First-principles data

Within r2SCAN meta-GGA, Ti₃NiPd₃ (space group C2/m, monoclinic) is found to have an electrons per atom (filled shells, Ti 3d) of 2.8, a band centre from the Fermi level (filled shells, Ti 3d) of -1.99 eV, an electrons per atom (filled shells, Ni 3d) of 8.8, a band centre from the Fermi level (filled shells, Ni 3d) of -2.25 eV, an electrons per atom (filled shells, Pd 4d) of 9.2 and a band centre from the Fermi level (filled shells, Pd 4d) of -3.83 eV.
Ti₂CrNi (space group P4/mmm, tetragonal) was studied in r2SCAN meta-GGA, where its electrons per atom (filled shells, Ti 3d) equals 2.9, its band centre from the Fermi level (filled shells, Ti 3d) equals -1.95 eV, its electrons per atom (filled shells, Cr 3d) equals 5.3, its band centre from the Fermi level (filled shells, Cr 3d) equals -1.67 eV, its electrons per atom (filled shells, Ni 3d) equals 8.8 and its band centre from the Fermi level (filled shells, Ni 3d) equals -2.54 eV.
BaAgIn₂ (space group Cmcm, orthorhombic) was studied in r2SCAN meta-GGA, where its electrons per atom (filled shells, In 5p) equals 2.5 and its band centre from the Fermi level (filled shells, In 5p) equals -2.20 eV.
Within r2SCAN meta-GGA, NbPtZn (space group Immm, orthorhombic) is found to have an electrons per atom (filled shells, Nb 4d) of 4.5, a band centre from the Fermi level (filled shells, Nb 4d) of -2.72 eV, an electrons per atom (filled shells, Pt 5d) of 9.0, a band centre from the Fermi level (filled shells, Pt 5d) of -4.07 eV, an electrons per atom (filled shells, Zn 3d) of 9.9 and a band centre from the Fermi level (filled shells, Zn 3d) of -7.78 eV.
SnTa₃(PO₄)₆ (space group R3, rhombohedral) was studied in r2SCAN meta-GGA, where its electrons per atom (filled shells, Sn 5s) equals 0.6, its band centre from the valence band top (filled shells, Sn 5s) equals -12.80 eV, its electrons per atom (filled shells, Sn 5p) equals 0.8, its band centre from the valence band top (filled shells, Sn 5p) equals -9.55 eV, its electrons per atom (filled shells, Ta 5d) equals 2.2 and its band centre from the valence band top (filled shells, Ta 5d) equals -7.76 eV.
Mg4CrRh5 (space group P4/mmm) was studied in r2SCAN meta-GGA, where its electrons per atom (filled shells, Cr 3d) equals 4.8, its band centre from the Fermi level (filled shells, Cr 3d) equals -2.23 eV, its electrons per atom (filled shells, Rh 4d) equals 8.7 and its band centre from the Fermi level (filled shells, Rh 4d) equals -2.09 eV.
Within r2SCAN meta-GGA, ScZnAl (space group Immm) is found to have an electrons per atom (filled shells, Sc 3d) of 2.1, a band centre from the Fermi level (filled shells, Sc 3d) of -1.62 eV, an electrons per atom (filled shells, Zn 3d) of 9.9, a band centre from the Fermi level (filled shells, Zn 3d) of -7.43 eV, an electrons per atom (filled shells, Al 3p) of 2.9 and a band centre from the Fermi level (filled shells, Al 3p) of -2.69 eV.
HfPd₄Au₃ (space group P4/mmm, tetragonal) was studied in r2SCAN meta-GGA, where its electrons per atom (filled shells, Hf 5d) equals 2.8, its band centre from the Fermi level (filled shells, Hf 5d) equals -3.31 eV, its electrons per atom (filled shells, Pd 4d) equals 9.3, its band centre from the Fermi level (filled shells, Pd 4d) equals -2.72 eV, its electrons per atom (filled shells, Au 5d) equals 9.7 and its band centre from the Fermi level (filled shells, Au 5d) equals -4.29 eV.
Within r2SCAN+rVV10, Rb₃InTh₂Te₆ (space group C2/m, monoclinic) is found to have an electrons per atom (filled shells, Th 5f) of 0.6, a band centre from the valence band top (filled shells, Th 5f) of -1.87 eV, an electrons per atom (filled shells, Te 5s) of 1.7, a band centre from the valence band top (filled shells, Te 5s) of -10.75 eV, an electrons per atom (filled shells, Te 5p) of 4.7 and a band centre from the valence band top (filled shells, Te 5p) of -2.37 eV.
Within r2SCAN meta-GGA, L12 LuAl₃ (space group Pm3̄m, cubic) is found to have an electrons per atom (filled shells, Lu 5d) of 2.9, a band centre from the Fermi level (filled shells, Lu 5d) of -2.70 eV, an electrons per atom (filled shells, Lu 4f) of 14, a band centre from the Fermi level (filled shells, Lu 4f) of -4.63 eV, an electrons per atom (filled shells, Al 3p) of 2.0 and a band centre from the Fermi level (filled shells, Al 3p) of -3.56 eV.
Within r2SCAN meta-GGA, HfRhSi₂ (space group Cmcm, orthorhombic) is found to have an electrons per atom (filled shells, Hf 5d) of 3.1, a band centre from the Fermi level (filled shells, Hf 5d) of -2.76 eV, an electrons per atom (filled shells, Rh 4d) of 8.4, a band centre from the Fermi level (filled shells, Rh 4d) of -3.39 eV, an electrons per atom (filled shells, Si 3p) of 2.8 and a band centre from the Fermi level (filled shells, Si 3p) of -4.38 eV.
W8Mo2Fe (space group C2/m) was studied in r2SCAN meta-GGA, where its electrons per atom (filled shells, W 5d) equals 4.9, its band centre from the Fermi level (filled shells, W 5d) equals -3.08 eV, its electrons per atom (filled shells, Mo 4d) equals 5.2, its band centre from the Fermi level (filled shells, Mo 4d) equals -3.04 eV, its electrons per atom (filled shells, Fe 3d) equals 6.6 and its band centre from the Fermi level (filled shells, Fe 3d) equals -2.93 eV.